Simulation summary

crystal	symmetry	system	theory	remark	result
Mg5Ga	R32, no. 155	-	HSE06	-	average DOS within approximately ±0.2 eV of the Fermi level 0.332 states/eV per atom
VRu2Si	Fm-3m, no. 225	at p = 10 GPa	r2SCAN	not the ground state	average DOS within approximately ±0.2 eV of the Fermi level 0.525 states/eV per atom; ⟨vF⟩ 2.247 10⁵ m/s; spin polarization near the Fermi level 98.28 %; maximum local spin moment 1.009 Bohr magnetons